[transition-state theory on ωB97M-V//r2SCAN+rVV10] clean (110) face of GaSb, reaction H2Se(g) → SeH* + H* (dissociative adsorption; SeH goes to the Ga atom and H to the Sb atom) at two bonded surface atoms (bare Ga and bare Sb), surface cell area 1.58 nm² (remark: r2SCAN+rVV10 missed its lab check on barriers): log10 r (r in s⁻¹ per free site), from the gas phase at 1 Torr and 400 °C = -0.3, log10 r (r in s⁻¹ per free site), from the gas phase at 1 Torr and 550 °C = 0.2, log10 r (r in s⁻¹ per free site), from the gas phase at 1 Torr and 700 °C = 0.6, log10 k (s⁻¹) for barrier crossing from the adsorbed state, 400 °C = 5.5, log10 k (s⁻¹) for barrier crossing from the adsorbed state, 550 °C = 6.8, log10 k (s⁻¹) for barrier crossing from the adsorbed state, 700 °C = 7.8
[transition-state theory on r2SCAN+rVV10] hydroxylated monoclinic ZrO2(001), with 7.5 bridging OH per nm², reaction O-Zr(NMe2)3* + H2O → O-Zr(NMe2)2(OH)* + HNMe2 (co-reactant's ligand exchange; following O-H* + Zr(NMe2)4 → O-Zr(NMe2)3* + HNMe2; the grafted Zr is bonded to two O and one OH of the surface), 1.07 nm² surface cell (remark: this method missed its lab check on barriers; a higher saddle may lie on the way; a lower path may exist; the barrier may be largely the molecule's release from another site): log10 of the barrier-crossing rate in s⁻¹ per vacant site from the gas phase at 200 °C and 1 Torr = 5.0, log10 of the barrier-crossing rate in s⁻¹ per vacant site from the gas phase at 300 °C and 1 Torr = 4.5, log10 of the barrier-crossing rate in s⁻¹ per vacant site from the gas phase at 400 °C and 1 Torr = 4.1, log10 k for the surface reaction of the adsorbed reactant (k in s⁻¹, 100 °C) = 4.3, log10 k for the surface reaction of the adsorbed reactant (k in s⁻¹, 200 °C) = 6.0, log10 k for the surface reaction of the adsorbed reactant (k in s⁻¹, 300 °C) = 7.1
[transition-state theory on HSE06-D3(BJ)//r2SCAN+rVV10] otherwise H-covered 4H-SiC(11-20), reaction H(g) + CH3* → CH4(g) (abstraction by a radical) at a surface Si atom, next to an H-covered C atom, in-plane cell area 1.07 nm² (remark: r2SCAN+rVV10 missed its lab check on barriers): log10 r (r in s⁻¹ per free site), from the gas phase at 1 Torr and 1100 °C = 1.9, log10 r (r in s⁻¹ per free site), from the gas phase at 1 Torr and 1350 °C = 2.4, log10 r (r in s⁻¹ per free site), from the gas phase at 1 Torr and 1600 °C = 2.8
[transition-state theory on HSE06-D3(BJ)//r2SCAN+rVV10] InP (110) surface, no adsorbates, etch step CH3F(g) → CH3 (on 1 P) + F (on 1 In) (CH3F breaking its C-F bond), surface unit cell of 1.47 nm² (remark: not checked against measurements): log10 r (r in s⁻¹ per free site) from the gas phase at 1 Torr, 25 °C = -5.2, log10 r (r in s⁻¹ per free site) from the gas phase at 1 Torr, 250 °C = -2.2, log10 r (r in s⁻¹ per free site) from the gas phase at 1 Torr, 600 °C = -0.3, log10 k (k in s⁻¹) at 25 °C, starting from the adsorbed state = -1.8, log10 k (k in s⁻¹) at 250 °C, starting from the adsorbed state = 3.9, log10 k (k in s⁻¹) at 600 °C, starting from the adsorbed state = 7.0
[transition-state theory on rev-vdW-DF2//r2SCAN+rVV10] (10-10) surface of β-Si3N4 terminated by NH2 (4.5 nm⁻²) and NH (4.5 nm⁻²), etch step (*N)3SiF + HCl(g) → (*N)2SiClF + *NH (HCl breaking the Si-N back bond), 1.32 nm² supercell (remark: r2SCAN+rVV10 missed its lab check on barriers; a higher saddle may lie on the way): log₁₀ of the barrier-crossing rate (s⁻¹ per free site) from the gas phase at 600 °C and 1 Torr = -3.0
[transition-state theory on r2SCAN+rVV10] otherwise clean GaP(110), reaction H2(g) + CH3* → H* + CH4(g) (exchange with a surface group; the molecule's H atom bonds to the surface group's C atom, and the rest of the molecule stays on the surface) at a surface Ga atom, H* on a neighboring P, 1.25 nm² periodic cell (remark: not checked against measurements): log10 of the barrier-crossing rate in s⁻¹ per vacant site from the gas phase at 400 °C and 1 Torr = -5.9, log10 of the barrier-crossing rate in s⁻¹ per vacant site from the gas phase at 550 °C and 1 Torr = -4.2, log10 of the barrier-crossing rate in s⁻¹ per vacant site from the gas phase at 700 °C and 1 Torr = -3.1
[transition-state theory on rev-vdW-DF2//r2SCAN+rVV10] bare rutile TiO2(110), etch step *TiF + HF(g) → *TiF-F + H (on 1 O) (HF splitting its H-F bond; once the site has reacted with 1 HF), 1.15 nm² cell (remark: not checked against measurements; a higher saddle may lie on the way; sensitive to the slab's thickness): log10 r (r in s⁻¹ per free site) from the gas phase at 1 Torr, 250 °C = 1.9, log10 r (r in s⁻¹ per free site) from the gas phase at 1 Torr, 600 °C = 2.2, log10 k (k in s⁻¹) at 25 °C, starting from the adsorbed state = -0.5, log10 k (k in s⁻¹) at 250 °C, starting from the adsorbed state = 5.4, log10 k (k in s⁻¹) at 600 °C, starting from the adsorbed state = 8.6
[transition-state theory on rev-vdW-DF2//r2SCAN+rVV10] silanol-terminated SiO2(101) in the α-cristobalite structure, α_OH = 4.9 OH/nm² (single silanols only), reaction O-Ni(acac)* + H2 → O-NiH* + Hacac (co-reactant's ligand exchange; following O-H* + Ni(acac)2 → O-Ni(acac)* + Hacac; the grafted Ni is bonded to one O and one OH of the surface), surface cell area 1.63 nm² (remark: r2SCAN+rVV10 missed its lab check on barriers; the products lie above the transition state): log10 r (r in s⁻¹ per free site), from the gas phase at 1 Torr and 100 °C = -14.2, log10 r (r in s⁻¹ per free site), from the gas phase at 1 Torr and 200 °C = -10.5, log10 r (r in s⁻¹ per free site), from the gas phase at 1 Torr and 300 °C = -8.0, log10 r (r in s⁻¹ per free site), from the gas phase at 1 Torr and 400 °C = -6.3
[transition-state theory on HSE06-D3(BJ)//r2SCAN+rVV10] Ge(111) surface with each topmost Ge atom bonded to one H atom, etch step (*Ge)SiI3 + HCl(g) → *GeH + SiI3Cl(g) (HCl breaking the last Si-Ge back bond), 1.25 nm² supercell (remark: r2SCAN+rVV10 missed its lab check on barriers): log₁₀ of the barrier-crossing rate (s⁻¹ per free site) from the gas phase at 25 °C and 1 Torr = -29.5, log₁₀ of the barrier-crossing rate (s⁻¹ per free site) from the gas phase at 250 °C and 1 Torr = -15.6, log₁₀ of the barrier-crossing rate (s⁻¹ per free site) from the gas phase at 600 °C and 1 Torr = -8.0, log₁₀ of the surface reaction rate constant k (s⁻¹) from the adsorbed state at 25 °C = -24.7, log₁₀ of the surface reaction rate constant k (s⁻¹) from the adsorbed state at 250 °C = -9.1, log₁₀ of the surface reaction rate constant k (s⁻¹) from the adsorbed state at 600 °C = -0.7
[transition-state theory on RPBE//r2SCAN+rVV10] α-Al2O3(0001) hydroxylated to 15.3 bridging OH/nm², reaction O-SiHCl2* + H2O → O-SiHCl(OH)* + HCl (co-reactant's ligand exchange; following O-H* + SiHCl3 → O-SiHCl2* + HCl; the grafted Si is bonded to one O of the surface), 1.37 nm² surface cell (remark: r2SCAN+rVV10 missed its lab check on barriers): log10 of the barrier-crossing rate in s⁻¹ per vacant site from the gas phase at 100 °C and 1 Torr = -4.3, log10 of the barrier-crossing rate in s⁻¹ per vacant site from the gas phase at 200 °C and 1 Torr = -3.1, log10 of the barrier-crossing rate in s⁻¹ per vacant site from the gas phase at 300 °C and 1 Torr = -2.2, log10 of the barrier-crossing rate in s⁻¹ per vacant site from the gas phase at 400 °C and 1 Torr = -1.6, log10 k for the surface reaction of the adsorbed reactant (k in s⁻¹, 100 °C) = 3.6, log10 k for the surface reaction of the adsorbed reactant (k in s⁻¹, 200 °C) = 5.4
[transition-state theory on r2SCAN+rVV10] clean GaAs(111)B-(2×2) surface, reaction GaCl3(g) → GaCl2* + Cl* (dissociative adsorption) at two atoms of one trimer (bare As and bare As), surface cell area 1.66 nm² (remark: this method missed its lab check on barriers): log10 r (r in s⁻¹ per free site), from the gas phase at 1 Torr and 400 °C = -1.6, log10 r (r in s⁻¹ per free site), from the gas phase at 1 Torr and 550 °C = -0.9, log10 r (r in s⁻¹ per free site), from the gas phase at 1 Torr and 700 °C = -0.4, log10 k (s⁻¹) for barrier crossing from the adsorbed state, 400 °C = 3.5, log10 k (s⁻¹) for barrier crossing from the adsorbed state, 550 °C = 5.2, log10 k (s⁻¹) for barrier crossing from the adsorbed state, 700 °C = 6.4
[transition-state theory on r2SCAN+rVV10] bare Si(001)-2×1, reaction GeH3SiH3(g) → GeH2SiH3* + H* (dissociative adsorption) at neighbouring atoms of two dimers in one row (bare Si and bare Si), 2.36 nm² surface cell (remark: this method missed its lab check on barriers): log10 of the barrier-crossing rate in s⁻¹ per vacant site from the gas phase at 400 °C and 1 Torr = 4.1, log10 of the barrier-crossing rate in s⁻¹ per vacant site from the gas phase at 600 °C and 1 Torr = 3.3, log10 of the barrier-crossing rate in s⁻¹ per vacant site from the gas phase at 800 °C and 1 Torr = 2.9, log10 of the barrier-crossing rate in s⁻¹ per vacant site from the gas phase at 1000 °C and 1 Torr = 2.6, log10 k for the surface reaction of the adsorbed reactant (k in s⁻¹, 400 °C) = 10.2, log10 k for the surface reaction of the adsorbed reactant (k in s⁻¹, 600 °C) = 10.5
[transition-state theory on rev-vdW-DF2//r2SCAN+rVV10] otherwise clean GaN(10-10), with one Sc atom in the nearest like top site that isn't bonded to the site, reaction NH3(g) + CH3* → NH2* + CH4(g) (exchange with a surface group; the molecule's H atom bonds to the surface group's C atom, and the rest of the molecule stays on the surface) at a surface Ga atom, a neighbouring N bears H, 1.32 nm² cell (remark: not checked against measurements; the barrier may be largely the molecule's release from another site): log10 r (r in s⁻¹ per free site), from the gas phase at 1 Torr and 700 °C = 0.4, log10 r (r in s⁻¹ per free site), from the gas phase at 1 Torr and 900 °C = 0.7, log10 r (r in s⁻¹ per free site), from the gas phase at 1 Torr and 1100 °C = 0.8, log10 k (s⁻¹) for barrier crossing from the adsorbed state, 700 °C = 4.7, log10 k (s⁻¹) for barrier crossing from the adsorbed state, 900 °C = 6.0, log10 k (s⁻¹) for barrier crossing from the adsorbed state, 1100 °C = 7.0
[transition-state theory on RPBE//r2SCAN+rVV10] (0001) surface of GaN, hydrogen-terminated away from the reaction site, reaction NH3(g) + C2H5* → NH2* + C2H6(g) (exchange with a surface group; the molecule's H atom bonds to the surface group's C atom, and the rest of the molecule stays on the surface) at a surface Ga atom, H on 3 of every 4 surface atoms, including a neighbouring Ga, 1.05 nm² slab cell (remark: not checked against measurements; the barrier may be largely the molecule's release from another site): log10 r (r in s⁻¹ per free site), from the gas phase at 1 Torr and 700 °C = 0.9, log10 r (r in s⁻¹ per free site), from the gas phase at 1 Torr and 900 °C = 1.2, log10 r (r in s⁻¹ per free site), from the gas phase at 1 Torr and 1100 °C = 1.5, log10 k (s⁻¹) for barrier crossing from the adsorbed state, 700 °C = 6.0, log10 k (s⁻¹) for barrier crossing from the adsorbed state, 900 °C = 7.2, log10 k (s⁻¹) for barrier crossing from the adsorbed state, 1100 °C = 8.0
[transition-state theory on HSE06-D3(BJ)//r2SCAN+rVV10] H/Ge(001)-(2×1), H-covered everywhere but the reaction site, reaction Ge2H6(g) → GeH3* + GeH3* (dissociative adsorption; GeH3 goes to the Ge atom and GeH3 to the Ga atom) at the two atoms of one dimer (bare Ge and bare Ga), surface cell area 2.56 nm² (remark: r2SCAN+rVV10 missed its lab check on barriers): log10 r (r in s⁻¹ per free site), from the gas phase at 1 Torr and 300 °C = 0.9, log10 r (r in s⁻¹ per free site), from the gas phase at 1 Torr and 400 °C = 1.1, log10 r (r in s⁻¹ per free site), from the gas phase at 1 Torr and 500 °C = 1.2, log10 k (s⁻¹) for barrier crossing from the adsorbed state, 300 °C = 5.9, log10 k (s⁻¹) for barrier crossing from the adsorbed state, 400 °C = 7.0, log10 k (s⁻¹) for barrier crossing from the adsorbed state, 500 °C = 7.7
[transition-state theory on RPBE//r2SCAN+rVV10] H-terminated Si0.5Ge0.5(100)-(2×1) with one H per dimer atom, etch step H2O2(g) → H2O (near the surface, with no covalent bond to it) + O (on a further Ge and its neighbour Si), with the surface's Ge-Si parted (the first reaction of H2O2 near the Si-Si back bond of (*GeH)(*Si)2SiH), near the site: one Si that starts bonded to Si at 2.35, Ge at 2.38, Ge at 2.40 and Ge at 2.41 Å, 1.22 nm² cell (remark: r2SCAN+rVV10 missed its lab check on barriers; a structure isn't fully relaxed; another bond may react more easily; one random arrangement of the alloy): log₁₀ of the barrier-crossing rate (s⁻¹ per free site) from the gas phase at 25 °C and 1 Torr = -10.6, log₁₀ of the barrier-crossing rate (s⁻¹ per free site) from the gas phase at 250 °C and 1 Torr = -4.9, log₁₀ of the barrier-crossing rate (s⁻¹ per free site) from the gas phase at 600 °C and 1 Torr = -1.6
[transition-state theory on RPBE//r2SCAN+rVV10] fluorinated bixbyite In2O3(111), with 3.4 F per nm², ligand transfer F* + SiBr4 → Br* + SiFBr3, which hands Br to a top In atom (originally bonded to 3 O and 3 F), 1.78 nm² cell (remark: r2SCAN+rVV10 missed its lab check on barriers; a higher saddle may lie on the way; a lower path may exist; the barrier may be largely the molecule's release from another site): log10 r (r in s⁻¹ per free site) from the gas phase at 1 Torr, 150 °C = -20.1, log10 r (r in s⁻¹ per free site) from the gas phase at 1 Torr, 250 °C = -16.2, log10 r (r in s⁻¹ per free site) from the gas phase at 1 Torr, 350 °C = -13.4
[transition-state theory on RPBE//r2SCAN+rVV10] clean InAs(111)B-2×2, reaction Al(CH3)3(g) → Al(CH3)2* + CH3* (dissociative adsorption) at two atoms of one trimer (bare As and bare As), 1.92 nm² cell (remark: r2SCAN+rVV10 missed its lab check on barriers): log10 r (r in s⁻¹ per free site), from the gas phase at 1 Torr and 400 °C = -9.6, log10 r (r in s⁻¹ per free site), from the gas phase at 1 Torr and 550 °C = -7.8, log10 r (r in s⁻¹ per free site), from the gas phase at 1 Torr and 700 °C = -6.5
[transition-state theory on HSE06-D3(BJ)//r2SCAN+rVV10] hydroxylated wurtzite ZnO(0001) with 5.6×10¹⁴ cm⁻² bridging OH groups, reaction O-InMe(dmp)* + H2O → O-In(OH)(dmp)* + CH4 (co-reactant's ligand exchange; following O-H* + InMe2(dmp) → O-InMe(dmp)* + CH4; the grafted In is bonded to one O and one OH of the surface; dmp = 3-dimethylaminopropyl), surface cell area 1.08 nm² (remark: r2SCAN+rVV10 missed its lab check on barriers; a higher saddle may lie on the way; other bonds change too; the polar slab has an unscreened field; the reference surface relaxed to a lower form): log10 r (r in s⁻¹ per free site), from the gas phase at 1 Torr and 200 °C = -4.1, log10 r (r in s⁻¹ per free site), from the gas phase at 1 Torr and 300 °C = -3.0, log10 r (r in s⁻¹ per free site), from the gas phase at 1 Torr and 400 °C = -2.2, log10 k (s⁻¹) for barrier crossing from the adsorbed state, 100 °C = -6.9, log10 k (s⁻¹) for barrier crossing from the adsorbed state, 200 °C = -2.6, log10 k (s⁻¹) for barrier crossing from the adsorbed state, 300 °C = 0.3
[transition-state theory on r2SCAN+rVV10] otherwise H-covered diamond(110), reaction H(g) + CH3* → CH2* + H2(g) (abstraction by a radical) at a surface C atom, a neighbouring C bears H, 1.07 nm² cell (remark: this method missed its lab check on barriers): log10 r (r in s⁻¹ per free site), from the gas phase at 1 Torr and 700 °C = 5.2, log10 r (r in s⁻¹ per free site), from the gas phase at 1 Torr and 900 °C = 5.1, log10 r (r in s⁻¹ per free site), from the gas phase at 1 Torr and 1100 °C = 5.1